First-principles data

Crystal & Space group & Method & Volume [A^3/atom] \\
\hline
monoclinic Zn$_{2}$SnO$_{3}$(CO$_{3}$) & P2$_{1}$/m, No. 11 & r2SCAN+rVV10 & 12.2 \\
tetragonal MnInAl$_{2}$ & P4/nmm, No. 129 & DFT (r2SCAN) & 17.4 \\
Li16FeTi6NbSi8O39(O2) & Pm & DFT (r2SCAN) & 10.1 \\
Nb5B3 & P-1 & DFT (r2SCAN) & 13.1 \\